First-principles data

DFT (LDA) gives boron-doped GaN, hexagonal BN-like polymorph with planarity enforced, 2.08% cation-site doping (σ = 0, single SQS configuration, Ga47BN48) (remark: not checked against measurements) an energy relative to the wurtzite phase of 480.4 meV per formula unit.
rev-vdW-DF2//r2SCAN+rVV10 gives the etch step (*Ge)(*GeH)2GeH + H2O(g) → (*GeH)2GeH(OH) + *GeH (H2O breaking the Ge-Ge back bond) on H-Ge(110) surface with each top Ge atom singly terminated (simulation box with 1.36 nm² in-plane area) (remark: r2SCAN+rVV10 missed its lab check on barriers; a higher saddle may lie on the way; the saddle covers only a later part of the step) a barrier height ΔE‡ above the adsorbed pre-reaction complex of 1.24 eV, a transition state energy ETS referenced to the free reactants of 1.10 eV and an effective barrier (largest energy rise from an earlier to a later state along the pathway) of 1.24 eV.
rev-vdW-DF2 gives the elementary step Mo(NH)Br* + H* → Mo(NH)* + HBr* on β-Mo2N(001) with mixed Mo/N termination (remark: this method puts whole depositions too far uphill; the program warned about an electronic state) an energy change of the surface reaction, each species adsorbed on its own of 2.84 eV.
HSE06-D3(BJ)//r2SCAN+rVV10 gives the ligand transfer F* + Hacac → acac* + HF, which hands acac to a top Zn atom (originally bonded to 4 F and 1 O) on surface-fluorinated wurtzite ZnO(10-10), θ(F) = 11.9 nm⁻² (periodic surface cell, 1.34 nm² in area) (remark: r2SCAN+rVV10 missed its lab check on barriers; a higher saddle may lie on the way; the surface is metastable, as it has a lower form) a barrier height measured from the adsorbed state of 0.60 eV, an apparent activation barrier relative to the separated reactants of -0.49 eV, a backward barrier from the adsorbed product state of 0.05 eV and an overall activation barrier including product desorption (maximum energy increase from any state to a subsequent one) of 0.70 eV.
DD-RSH-CAM predicts that Nb on Ga's site in wurtzite GaN (space group P63mc) has a d_min(Nb–N), q = +2 of 1.93 Å, a Nb dopant offset from the lattice site at q = +2 of 0.04 Å, a d_min(Nb–N), q = +1 of 1.96 Å, a Nb dopant offset from the lattice site at q = +1 of 0.10 Å, a d_min(Nb–N), q = 0 of 2.03 Å and a Nb dopant offset from the lattice site at q = 0 of 0.16 Å.
r2SCAN+rVV10 predicts that a short-circuited WN(0001)/ZrO2(111)/WN(0001) capacitor with a polar Pca2_1 film and W-terminated electrodes (single-domain film of 6 cation layers, sharp interfaces, WN (NiAs structure) strained to the film lattice, P relative to cubic fluorite) (remark: not checked against measurements) has an out-of-plane electric field in the film (negative when opposite to the polarization) of 4.1 MV/cm.
transition-state theory on optB88-vdW//r2SCAN+rVV10 predicts that the reaction SiH3(NiPr2) → SiH2(NiPr2)* + H* (SiH3(NiPr2) = (diisopropylamino)silane) at a full inhibitor layer of aniline (bound by aniline → C6H6N* + ½ H2; 2.0 per nm²), less one molecule per cell, on clean W(110) (1.48 nm² surface unit cell, gas-phase pressure of 10 Pa) (remark: not checked against measurements; other bonds change too; with estimated vibrations) has a log10 of the net rate per site in s⁻¹ at 150 °C, ignoring competing reactions of 4.3, a log10 of the net rate per site in s⁻¹ at 250 °C, ignoring competing reactions of 4.3 and a log10 of the net rate per site in s⁻¹ at 350 °C, ignoring competing reactions of 4.3.
B2GP-PLYP-D3(BJ)//ωB97X-D3(BJ) predicts that the gas-phase dissociative electron attachment e⁻ + Al(C5Me5)Me2 → AlMe2⁻ + C5Me5 (remark: not checked against measurements) has a thermodynamic energy threshold E_thr at 0 K of 2.48 eV.
r2SCAN+rVV10//rev-vdW-DF2 gives 1,3-cyclohexadiene on the Ir(211) surface (chd: 1,3-cyclohexadiene) (remark: the same calculation in rev-vdW-DF2 missed its lab check on binding energies) a harmonic ΔG_ads at 200 °C, 10 Pa of -2.49 eV, a harmonic ΔG_ads at 300 °C, 10 Pa of -2.21 eV and a harmonic ΔG_ads at 400 °C, 10 Pa of -1.93 eV.
HSE06 on r2SCAN geometries predicts that an O atom (bonded to 2 Ga and 1 Zn at 1.83 to 2.00 Å) in gallium zinc oxide (amorphous, 2 Ga per 1 Zn) (defect-free quenched configuration #1) (remark: such values missed their lab check; a learned potential made the glass) has a NQCC C_Q for ¹⁷O of 5.84 MHz.
RPBE at r2SCAN's lattice gives a nitrogen substitutional in cubic diamond (carbon) (C3v-symmetric defect, net charge 0) a ⟨d(N–C)⟩ over 3 C neighbors of the defect N of 1.476 Å.
LAK ΔSCF on r2SCAN geometries predicts that the metal atom (of those within 4 Å) whose 1s level changes most at interstitial H (charge +1) in amorphous InGaZnO4 of low density (5.24 g/cm³) (remark: not checked against measurements; a learned potential made the glass; without the cell's charged background, about 0.2 eV higher per unit of positive charge; some sites include a lasting rearrangement of the glass) has a site-averaged Zn 2p CLS in 3-fold oxygen coordination (4 sites, site BE minus mean Zn BE in the defect-free film) of 0.58 eV and a site-averaged Zn 2p CLS in 4-fold oxygen coordination (10 sites, site BE minus mean Zn BE in the defect-free film) of 0.30 eV.